Computed values

double perovskite Ca2FeWO6 | r2SCANh | formation enthalpy: -2.69 eV per atom
ErTiSb (I4/mmm) | r2SCAN | formation enthalpy: -0.86 eV per atom
rock salt VC (Fm-3m), ISPIN = 1 | r2SCAN | formation enthalpy: -0.53 eV per atom [experiment: VC (NaCl type, Fm-3m): formation enthalpy -100.9 kJ/mol]
Tb3AuO6 (P-1) | r2SCAN | formation enthalpy: -3.01 eV per atom
CaGa2S4 (Cccm) | r2SCAN | formation enthalpy: -1.30 eV per atom
Fe3Pt4Ga (P4/mmm) | r2SCAN | formation enthalpy: -0.41 eV per atom
PbZn2GeN4 (Pmn21) | HSE06 | formation enthalpy: 0.14 eV per atom
InGaBr4 (P2/c) | r2SCAN+rVV10 | formation enthalpy: -0.90 eV per atom
Sc16Cu32Ga15N (Im-3m) | PBEsol | formation enthalpy: -0.34 eV per atom
Sc10Se19 (P42/n) | r2SCANh | formation enthalpy: -1.57 eV per atom
AgAuS (P21/m) | r2SCAN | formation enthalpy: -0.10 eV per atom
Cu2GeSe2S (Imm2) | r2SCAN | formation enthalpy: -0.31 eV per atom